Calculated properties

compound; symmetry; case; functional; remark; result
beta-W-type InNb3; -; Na_In, 1 in 8; DFT-LDA; doubtful: it includes the strain energy of another functional's geometry; ΔE_sub 3.48 eV
AlB2-type Zn2Sc; -; V_Zn^×, 36-atom cell, Sc-rich; r2SCAN meta-GGA; -; formation enthalpy 1.20 eV
Nb2ZrN3; R32; V_Nb^× (site 2 of 2), 48-atom cell; r2SCAN+SOC; -; electronic density of states near the Fermi level (within about 0.4 eV) 0.309 states/eV per atom
Y5SbBi4; Immm; -; DFT (PBEsol); -; theoretical bandgap energy 0.00 eV
InZrSc2; I4/mmm; -; BEEF-vdW; without LO-TO splitting; top zone-centre optical mode 229 cm⁻¹
EuLiPSe4; Ama2; As_P, 16.7% As; HISS; -; "electronic density of states near the Fermi level (within about 0.4 eV) 0.000 states/eV per atom; net spin magnetisation per cell 42 Bohr magnetons; largest atomic spin magnetic moment 6.963 Bohr magnetons"
V2YK3O8; P-3m1; Cl_O (2-fold site), 12.5% Cl; PBEsol+SOC; -; "net spin magnetisation per cell 1 Bohr magnetons; largest atomic spin magnetic moment 0.844 Bohr magnetons; largest absolute orbital contribution to an atom's magnetic moment 0.029 Bohr magnetons"
NbSc6O12; R-3; -; DFT (PBEsol); -; electronic density of states near the Fermi level (within about 0.4 eV) 0.589 states/eV per atom